Simulation summary

Cu$_{2}$HfSSe$_{2}$ (C2/m) was studied in HISS, where its calculated smallest valence-to-conduction band gap at the same k-point equals 1.965 eV.
Within HSE06, the (11-20) surface of LiBaInCl6 (P312) (9.9 Å film) is found to have a calculated smallest valence-to-conduction band gap at the same k-point of 4.602 eV.
ordered TlBr$_{0.8}$I$_{0.2}$ (110) (C2/m) (8.9 Å thin film) was studied in r2SCAN, where its calculated smallest valence-to-conduction band gap at the same k-point equals 3.121 eV.
Within r2SCAN, the (100) surface of lithium barium gallium phosphide LiBaGaP$_{2}$ (C2/m) (5.4 Å thin film) is found to have a calculated smallest valence-to-conduction band gap at the same k-point of 1.350 eV.
Within r2SCAN+D3(BJ), WMoS$_{2}$Te$_{2}$ (Pm) is found to have a calculated smallest valence-to-conduction band gap at the same k-point of 1.432 eV.
The (100) surface of cesium bismuth fluoride CsBi$_{2}$F$_{7}$ (Cmmm) (7.3 Å thin film) was studied in HISS, where its calculated smallest valence-to-conduction band gap at the same k-point equals 5.628 eV.
Within r2SCAN+SOC, Hf3TiS8 (R-3m) is found to have a calculated smallest valence-to-conduction band gap at the same k-point of 0.806 eV.
Within HSE06, the (110) surface of tin sulfide SnS$_{2}$ (I$\bar{4}$2d) (6.1 Å thin film) is found to have a calculated smallest valence-to-conduction band gap at the same k-point of 2.144 eV. As measured, bulk SnS2 (CdI2 type, P-3m1) has a smallest direct gap of 2.88 eV (single crystal, forbidden direct transitions, optical absorption).
Within HSE06, the (001) surface of rubidium antimonide RbSb (P2$_{1}$2$_{1}$2$_{1}$) (6.4 Å thin film) is found to have a calculated smallest valence-to-conduction band gap at the same k-point of 1.404 eV. Experimentally, bulk RbSb (P212121) has a band gap of 0.88 eV.
Within GW (G0W0 from r2SCAN), the potassium sodium phosphide KNa$_{2}$P (Pmmn) is found to have a calculated smallest valence-to-conduction band gap at the same k-point of 0.982 eV.
Within HSEsol, NaCdPS$_{4}$ (I$\bar{4}$) is found to have a calculated smallest valence-to-conduction band gap at the same k-point of 4.338 eV.
The (100) surface of BeHg3S4 (I-42m) (5.6 Å film) was studied in r2SCAN, where its calculated smallest valence-to-conduction band gap at the same k-point equals 1.336 eV.